Computed values

r2SCAN meta-GGA run on amorphous Ga2O3, O atom (bonded to 3 Ga; 3.71 Å from the defect) at an O vacancy (charge 0; the missing O was bonded to 3 Ga; nearest metals Ga at 1.4 Å, Ga at 1.7 Å, Ga at 2.5 Å, Ga at 3.3 Å and Ga at 3.4 Å) (remark: such values missed their lab check; a learned potential made the glass) finished: quadrupole coupling C_Q of ¹⁷O = 5.51 MHz, field-gradient asymmetry η = 0.24
r2SCAN meta-GGA run on amorphous In-Zn-O with In:Zn = 1:2, O atom (bonded to 1 In and 3 Zn; 3.10 Å from the defect) at an O vacancy holding two H (charge +2; as one H on metal and a hydroxyl; the missing O was bonded to 2 In and 1 Zn; nearest metals Zn at 1.9 Å, In at 2.0 Å, In at 2.0 Å, In at 3.2 Å and Zn at 3.9 Å) (remark: such values missed their lab check; a learned potential made the glass) finished: quadrupole coupling C_Q of ¹⁷O = 2.65 MHz, field-gradient asymmetry η = 0.63
LAK on r2SCAN geometries run on a-In–Ga–Zn–O with cation ratio In:Ga:Zn = 1:1:4, O atom (bonded to 2 In, 1 Ga and 1 Zn; 2.85 Å from the defect) at an O vacancy holding two H (charge 0; as two H on metals; the missing O was bonded to 2 In and 2 Zn; nearest metals In at 2.0 Å, Zn at 2.1 Å, Zn at 2.2 Å, In at 2.9 Å and Ga at 3.1 Å) (remark: such values missed their lab check; a learned potential made the glass) finished: quadrupole coupling C_Q of ¹⁷O = -1.61 MHz
r2SCAN meta-GGA run on amorphous In-Ga-Zn oxide (In:Ga:Zn = 5:1:6), O atom (bonded to 3 In and 1 Zn at 2.06 to 2.36 Å), defect-free, quenched sample 6 (remark: such values missed their lab check; a learned potential made the glass) finished: quadrupole coupling C_Q of ¹⁷O = 3.82 MHz, field-gradient asymmetry η = 0.36
HSE06 on r2SCAN geometries run on a-In–Ga–Zn–O with cation ratio In:Ga:Zn = 2:3:1, O atom (bonded to 1 In and 2 Ga; 3.37 Å from the defect) at interstitial H (charge +1; as a hydroxyl; nearest metals Ga at 2.6 Å, Ga at 2.6 Å, In at 2.7 Å, Zn at 2.8 Å and Ga at 2.8 Å) (remark: such values missed their lab check; a learned potential made the glass; includes a lasting rearrangement of the glass) finished: quadrupole coupling C_Q of ¹⁷O = 5.27 MHz
LAK on r2SCAN geometries run on amorphous Ga-Zn oxide (Ga:Zn = 5:1), O atom (of a hydroxyl; neighbours Ga at 1.90 Å (which has 4 O), Zn at 1.97 Å (4 O); H at 1.032 Å; 1.03 Å from the defect) at interstitial H (charge +1; as a hydroxyl; nearest metals Ga at 2.3 Å, Zn at 2.3 Å, Ga at 2.7 Å, Ga at 3.0 Å and Ga at 3.6 Å) (remark: such values missed their lab check; a learned potential made the glass) finished: quadrupole coupling C_Q of ¹⁷O = 5.67 MHz, field-gradient asymmetry η = 0.10
LAK on r2SCAN geometries run on amorphous In-Zn-O with In:Zn = 1:1, O atom (bonded to 3 In and 1 Zn; 2.76 Å from the defect) at an O vacancy (charge +2; the missing O was bonded to 2 In and 2 Zn; nearest metals In at 2.4 Å, In at 2.7 Å, Zn at 2.7 Å, Zn at 2.7 Å and Zn at 2.7 Å) (remark: such values missed their lab check; a learned potential made the glass) finished: quadrupole coupling C_Q of ¹⁷O = -3.51 MHz
LAK on r2SCAN geometries run on a-In–Ga–Zn–O with cation ratio In:Ga:Zn = 4:1:1, O atom (bonded to 3 In and 1 Zn; to 3 In without the defect; 3.19 Å from the defect) at an O vacancy (charge +2; the missing O was bonded to 3 In; nearest metals In at 2.3 Å, In at 2.5 Å, In at 2.8 Å, In at 3.0 Å and In at 3.1 Å) (remark: such values missed their lab check; a learned potential made the glass) finished: quadrupole coupling C_Q of ¹⁷O = 2.90 MHz
r2SCAN meta-GGA run on amorphous In-Ga-Zn oxide (In:Ga:Zn = 3:2:1), O atom (bonded to 2 In and 2 Zn; to 3 In and 2 Zn without the defect; 2.28 Å from the defect) at an O vacancy (charge +2; the missing O was bonded to 1 In, 1 Ga and 1 Zn; nearest metals Ga at 2.1 Å, Zn at 2.1 Å, In at 2.2 Å, Ga at 3.1 Å and Ga at 3.3 Å) (remark: such values missed their lab check; a learned potential made the glass) finished: quadrupole coupling C_Q of ¹⁷O = 1.92 MHz, field-gradient asymmetry η = 0.84
HSE06 on r2SCAN geometries run on amorphous Ga-Zn-O with Ga:Zn = 2:1, O atom (bonded to 1 Ga and 2 Zn at 1.80 to 2.02 Å), undefected host, quenched structure no. 4 (remark: such values missed their lab check; a learned potential made the glass; the sign means little, as η is near 1) finished: quadrupole coupling C_Q of ¹⁷O = -3.30 MHz
r2SCAN meta-GGA run on a-In–Ga–Zn–O with cation ratio In:Ga:Zn = 1:3:6, O atom (bonded to 1 In and 2 Ga; 2.97 Å from the defect) at interstitial H (charge -1; as H on metal; nearest metals Ga at 1.6 Å, Ga at 2.0 Å, Ga at 2.9 Å, In at 3.0 Å and Zn at 3.3 Å) (remark: such values missed their lab check; a learned potential made the glass; usually not the lowest form at this charge) finished: quadrupole coupling C_Q of ¹⁷O = 5.90 MHz, field-gradient asymmetry η = 0.32
r2SCAN meta-GGA run on amorphous In-Ga oxide (In:Ga = 3:1), O atom (bonded to 3 In and 1 Ga at 1.93 to 2.27 Å), defect-free, quenched sample 8 (remark: such values missed their lab check; a learned potential made the glass) finished: quadrupole coupling C_Q of ¹⁷O = 1.59 MHz, field-gradient asymmetry η = 0.72
r2SCAN meta-GGA run on amorphous Ga-Zn-O with Ga:Zn = 1:5, O atom (bonded to 1 Ga and 3 Zn; 2.81 Å from the defect) at an O vacancy with one H 2.4 Å away (charge -1; as H on metal; the missing O was bonded to 4 Zn; the metals nearest to the vacant site are Zn at 1.6 Å, Zn at 1.6 Å, Zn at 1.8 Å, Zn at 2.3 Å and Zn at 3.2 Å) (remark: such values missed their lab check; a learned potential made the glass; the structure isn't a minimum in HSE06; it may ionize in a larger cell; metals trap two of the electrons, and in HSE06 such forms are almost never as stable as charge +1; the sign means little, as η is near 1) finished: quadrupole coupling C_Q of ¹⁷O = -3.18 MHz, field-gradient asymmetry η = 0.96
HSE06 on r2SCAN geometries run on amorphous In-Ga-Zn oxide (In:Ga:Zn = 1:4:1), O atom (bonded to 1 In and 2 Ga at 1.82 to 2.03 Å), defect-free, quenched sample 3 (remark: such values missed their lab check; a learned potential made the glass) finished: quadrupole coupling C_Q of ¹⁷O = 5.53 MHz
r2SCAN meta-GGA run on amorphous In-Ga oxide (In:Ga = 2:1), O atom (bonded to 4 In at 2.13 to 2.32 Å) (the higher in coupling of 2 such), defect-free, quenched sample 3 (remark: such values missed their lab check; a learned potential made the glass) finished: quadrupole coupling C_Q of ¹⁷O = 3.17 MHz, field-gradient asymmetry η = 0.49
r2SCAN meta-GGA run on amorphous Ga-Zn-O with Ga:Zn = 1:1, O atom (bonded to 1 Ga and 3 Zn; 2.75 Å from the defect) at an O vacancy with one H 2.2 Å away (charge -1; as H on metal; the missing O was bonded to 1 Ga and 3 Zn; the metals nearest to the vacant site are Ga at 1.5 Å, Zn at 1.7 Å, Zn at 1.8 Å, Zn at 2.0 Å and Ga at 3.3 Å) (remark: such values missed their lab check; a learned potential made the glass; metals trap two of the electrons) finished: quadrupole coupling C_Q of ¹⁷O = 2.16 MHz, field-gradient asymmetry η = 0.55
HSE06 on r2SCAN geometries run on amorphous In-Ga oxide (In:Ga = 1:2), O atom (bonded to 3 Ga; 2.85 Å from the defect) at an O vacancy holding one H (charge +1; as H on metal; the missing O was bonded to 1 In and 2 Ga; nearest metals Ga at 1.7 Å, In at 2.2 Å, Ga at 2.4 Å, In at 3.2 Å and Ga at 3.6 Å) (remark: such values missed their lab check; a learned potential made the glass) finished: quadrupole coupling C_Q of ¹⁷O = 4.61 MHz
HSE06 on r2SCAN geometries run on amorphous In-Zn-O with In:Zn = 2:1, O atom (bonded to 2 In and 2 Zn; 3.81 Å from the defect) at an O vacancy holding two H (charge +2; as one H on metal and a hydroxyl; the missing O was bonded to 4 In; nearest metals In at 2.1 Å, In at 2.3 Å, In at 2.3 Å, In at 2.7 Å and Zn at 3.7 Å) (remark: such values missed their lab check; a learned potential made the glass; the sign means little, as η is near 1) finished: quadrupole coupling C_Q of ¹⁷O = 2.53 MHz
LAK on r2SCAN geometries run on amorphous In-Ga-Zn oxide (In:Ga:Zn = 3:1:1), O atom (bonded to 2 In and 2 Zn; 3.81 Å from the defect) at interstitial H (charge +1; as a hydroxyl; nearest metals In at 2.4 Å, Zn at 2.6 Å, In at 2.6 Å, In at 2.9 Å and Ga at 3.0 Å) (remark: such values missed their lab check; a learned potential made the glass) finished: quadrupole coupling C_Q of ¹⁷O = 3.02 MHz
LAK on r2SCAN geometries run on amorphous In-Zn-O with In:Zn = 1:3, O atom (bonded to 2 In and 2 Zn; 3.14 Å from the defect) at an O vacancy holding two H (charge +2; as one H on metal and a hydroxyl; the missing O was bonded to 3 In and 1 Zn; nearest metals Zn at 1.7 Å, In at 2.0 Å, In at 2.6 Å, In at 3.0 Å and In at 3.6 Å) (remark: such values missed their lab check; a learned potential made the glass) finished: quadrupole coupling C_Q of ¹⁷O = 2.45 MHz
HSE06 on r2SCAN geometries run on amorphous InGaZnO₄ quenched at 3 K/ps, O atom (bonded to 2 In and 1 Ga; 2.90 Å from the defect) at an O vacancy holding two H (charge +2; as one H on metal and a hydroxyl; the missing O was bonded to 2 In and 2 Zn; nearest metals In at 2.1 Å, In at 2.1 Å, Zn at 2.2 Å, Zn at 2.5 Å and Ga at 3.4 Å) (remark: such values missed their lab check; a learned potential made the glass) finished: quadrupole coupling C_Q of ¹⁷O = 5.41 MHz
HSE06 on r2SCAN geometries run on amorphous Ga-Zn-O with Ga:Zn = 1:2, O atom (of a hydroxyl; neighbours Ga at 1.94 Å (which has 4 O), Zn at 2.04 Å (4 O), Zn at 2.18 Å (2 O); H at 1.005 Å; 1.01 Å from the defect) at interstitial H (charge -1; as a hydroxyl; nearest metals Ga at 2.5 Å, Zn at 2.6 Å, Zn at 2.7 Å, Zn at 2.8 Å and Ga at 2.8 Å) (remark: such values missed their lab check; a learned potential made the glass; metals trap two of the electrons, and in HSE06 such forms are almost never as stable as charge +1) finished: quadrupole coupling C_Q of ¹⁷O = -4.09 MHz, field-gradient asymmetry η = 0.38
r2SCAN meta-GGA run on amorphous In-Ga-Zn oxide (In:Ga:Zn = 1:2:1), O atom (bonded to 1 In, 2 Ga and 1 Zn; 3.40 Å from the defect) at an O vacancy holding one H (charge -1; as H on metal; the missing O was bonded to 1 In and 2 Zn; nearest metals Zn at 1.7 Å, Zn at 1.9 Å, In at 2.3 Å, Ga at 3.3 Å and Ga at 3.7 Å) (remark: such values missed their lab check; a learned potential made the glass; metals trap two of the electrons, and in HSE06 such forms are almost never as stable as charge +1) finished: quadrupole coupling C_Q of ¹⁷O = -2.43 MHz, field-gradient asymmetry η = 0.18
r2SCAN meta-GGA run on amorphous In-Ga-Zn oxide (In:Ga:Zn = 2:1:3), O atom (bonded to 2 In and 2 Zn; 3.10 Å from the defect) at an O vacancy holding one H (charge +1; as H on metal; the missing O was bonded to 1 Ga and 3 Zn; nearest metals Zn at 1.8 Å, Zn at 2.0 Å, Zn at 2.3 Å, Ga at 2.9 Å and Zn at 3.4 Å) (remark: such values missed their lab check; a learned potential made the glass) finished: quadrupole coupling C_Q of ¹⁷O = 3.11 MHz, field-gradient asymmetry η = 0.69
HSE06 on r2SCAN geometries run on amorphous In-Zn-O with In:Zn = 5:1, O atom (bonded to 4 In at 2.10 to 2.29 Å), undefected host, quenched structure no. 4 (remark: such values missed their lab check; a learned potential made the glass) finished: quadrupole coupling C_Q of ¹⁷O = 3.59 MHz
r2SCAN meta-GGA run on amorphous In-Ga-Zn oxide (In:Ga:Zn = 5:1:3), O atom (bonded to 2 In and 2 Zn at 2.00 to 2.20 Å), defect-free, quenched sample 6 (remark: such values missed their lab check; a learned potential made the glass) finished: quadrupole coupling C_Q of ¹⁷O = 2.14 MHz, field-gradient asymmetry η = 0.85
r2SCAN meta-GGA run on a-In–Ga–Zn–O with cation ratio In:Ga:Zn = 10:1:1, O atom (bonded to 4 In at 2.15 to 2.24 Å), undefected host, quenched structure no. 7 (remark: such values missed their lab check; a learned potential made the glass) finished: quadrupole coupling C_Q of ¹⁷O = 1.43 MHz, field-gradient asymmetry η = 0.64
HSE06 on r2SCAN geometries run on amorphous In-Ga-Zn oxide (In:Ga:Zn = 1:1:2), O atom (bonded to 1 In, 1 Ga and 1 Zn at 1.85 to 2.10 Å) (the higher in coupling of 2 such), defect-free, quenched sample 7 (remark: such values missed their lab check; a learned potential made the glass) finished: quadrupole coupling C_Q of ¹⁷O = 5.64 MHz
HSE06 on r2SCAN geometries run on amorphous In-Zn-O with In:Zn = 1:5, O atom (bonded to 4 Zn; 3.44 Å from the defect) at an O vacancy (charge 0; the missing O was bonded to 1 In and 3 Zn; nearest metals In at 2.1 Å, Zn at 2.2 Å, Zn at 2.5 Å, Zn at 2.7 Å and Zn at 3.1 Å) (remark: such values missed their lab check; a learned potential made the glass; it may ionize in a larger cell) finished: quadrupole coupling C_Q of ¹⁷O = 1.54 MHz